Computed values

[hybrid DFT (HSE06)] Co4Fe (R-3m, #166): calculated band gap = 0.0 eV
[MS-B86bl] Co2AgNi5 (P2, #3), +1.5% biaxial strain in the (001) plane: calculated band gap = 0.0 eV
[M08-SO] GaAlPAs (Pmm2, #25), at 6 GPa: calculated band gap = 3.5 eV
[DFT (LDA)] Ti6CSe2 (C2/m, #12), -1.2% biaxial strain in the (001) plane: calculated band gap = 0.0 eV